r²SCAN run on YZr5 [P-62m] finished: mean Bader charge (Y) = 1.11 e, mean Bader charge (Zr) = -0.21 e
r²SCAN run on LaMnIn4 [Pmma] finished: formation energy = -0.3 eV per atom
r²SCAN run on Ca3PdAg2 [P4/mmm, #123] finished: interband ε2 (3 eV) = 3.6, interband ε2 (5 eV) = 3.4
r²SCAN run on YPt2In [P21/m, #11] finished: colour CIELAB (L*) = 80, colour CIELAB (a*) = 0.00, colour CIELAB (b*) = 3, colour CIELAB (C*) = 3